K2Fe2Br7 (P-1, No. 2) | HSE06 | largest unsigned sphere-projected magnetic moment among iron sites: 3.92 μB | largest unsigned sphere-projected magnetic moment among bromine sites: 0.15 μB
C6H4BO2Br (C2/c, No. 15) | r²SCAN+rVV10 | compression modulus: 11 GPa
ScHfCu6 (Pmm2) | r²SCAN | Sc 3d partial density of states at the Fermi level per eV per Sc atom: 0.66 | Hf 5d partial density of states at the Fermi level per eV per Hf atom: 1.01 | Cu 3d partial density of states at the Fermi level per eV per Cu atom: 0.087
SrAsH (P21/m) | HSE06 | theoretical VBM–CBM gap: 1.24 eV